[TASK] HfPo (P6_3/mmc) (remark: doubtful): Fermi velocity averaged over the Fermi surface = 4.181 10⁵ m/s
[PBEsol] PbCa (P4/mmm) (remark: doubtful): Fermi velocity averaged over the Fermi surface = 9.240 10⁵ m/s
[HSE06] diyttrium carbide electride (R-3m): Fermi velocity averaged over the Fermi surface = 2.260 10⁵ m/s
[LDA] Fe2GeSi (P4/mmm) (remark: doubtful): Fermi velocity averaged over the Fermi surface = 2.341 10⁵ m/s
[HSEsol+SOC] Pt3Ba (R-3m) (remark: doubtful): Fermi velocity averaged over the Fermi surface = 5.884 10⁵ m/s
[LDA] γ-ZrH (P42/mmc) (remark: doubtful): Fermi velocity averaged over the Fermi surface = 3.238 10⁵ m/s
[HISS] BiSnAg (I4mm) (remark: doubtful): Fermi velocity averaged over the Fermi surface = 10.73 10⁵ m/s
[vdW-DF2] SnPtMg2 (P4/mmm): Fermi velocity averaged over the Fermi surface = 8.118 10⁵ m/s, Voigt–Reuss–Hill shear modulus = 4.99 GPa, Hill Young's modulus EH = 14.47 GPa, elastic modulus C11 = 61.64 GPa, elastic modulus C12 = 55.12 GPa, elastic modulus C13 = 37.78 GPa
[HISS+SOC] RhWV2 (P4/mmm) (remark: doubtful): Fermi velocity averaged over the Fermi surface = 2.588 10⁵ m/s
[PBEsol] AgRuScY (P4mm) (remark: doubtful): Fermi velocity averaged over the Fermi surface = 4.383 10⁵ m/s
[BEEF-vdW] GaBa (P6_3/mmc) (remark: doubtful): Fermi velocity averaged over the Fermi surface = 3.448 10⁵ m/s
[r2SCAN] IrRuZrSc (F-43m) (remark: doubtful): Fermi velocity averaged over the Fermi surface = 3.730 10⁵ m/s
[HSE06] ZnNi2Sc (P4/mmm) (remark: doubtful): Fermi velocity averaged over the Fermi surface = 7.428 10⁵ m/s
[HSE06] RhIr3 (Pm-3m) (remark: doubtful): Fermi velocity averaged over the Fermi surface = 6.898 10⁵ m/s
[WC] CoSc2Mg (P4/mmm) (remark: doubtful): Fermi velocity averaged over the Fermi surface = 3.482 10⁵ m/s
[PBEsol] Ti3Ga (Pm-3m) (remark: doubtful): Fermi velocity averaged over the Fermi surface = 2.037 10⁵ m/s
[PBEsol] AgPtY2 (P4/mmm): Fermi velocity averaged over the Fermi surface = 5.771 10⁵ m/s, Voigt–Reuss–Hill shear modulus = 31.30 GPa, Hill Young's modulus EH = 84.56 GPa, elastic modulus C11 = 131.8 GPa, elastic modulus C12 = 80.38 GPa, elastic modulus C13 = 77.39 GPa
[r2SCAN] Ni3In (I4/mmm): Fermi velocity averaged over the Fermi surface = 1.906 10⁵ m/s
[r2SCAN+rVV10] Mg2AuSn (P4/mmm): Fermi velocity averaged over the Fermi surface = 11.27 10⁵ m/s
[HSE06] BiCdSb (P3m1) (remark: doubtful): Fermi velocity averaged over the Fermi surface = 8.380 10⁵ m/s
[r2SCAN+rVV10] L12 CuPd3 (remark: doubtful): Fermi velocity averaged over the Fermi surface = 3.470 10⁵ m/s
[r2SCAN+SOC] CuPtBa2 (R3m) (remark: doubtful): Fermi velocity averaged over the Fermi surface = 3.287 10⁵ m/s
[PBEsol] Cu3Au-type Pt3V (remark: doubtful): Fermi velocity averaged over the Fermi surface = 2.501 10⁵ m/s
[HSE06] CsCl-type PdCa (Pm-3m) (remark: doubtful): Fermi velocity averaged over the Fermi surface = 8.803 10⁵ m/s
[vdW-DF-cx] SnRuSc2 (P4/mmm): Fermi velocity averaged over the Fermi surface = 4.861 10⁵ m/s
[LDA] Ti3Te (Pm-3m) (remark: doubtful): Fermi velocity averaged over the Fermi surface = 2.461 10⁵ m/s
[LDA] CdSb2 (P-3m1) (remark: doubtful): Fermi velocity averaged over the Fermi surface = 7.867 10⁵ m/s
[PBEsol] InRuSc2 (P4/mmm) (remark: doubtful): Fermi velocity averaged over the Fermi surface = 5.356 10⁵ m/s
[OFR2] Zr2PdAl (P4/mmm) (remark: doubtful): Fermi velocity averaged over the Fermi surface = 3.224 10⁵ m/s
[r2SCAN+SOC] Pt2NbMg (P4/mmm) (remark: doubtful): Fermi velocity averaged over the Fermi surface = 5.917 10⁵ m/s
[v2-sregTM] AlInScY (F-43m) (remark: doubtful): Fermi velocity averaged over the Fermi surface = 3.233 10⁵ m/s
[HSE06] Ca2AuGa (P4/mmm) (remark: doubtful): Fermi velocity averaged over the Fermi surface = 6.776 10⁵ m/s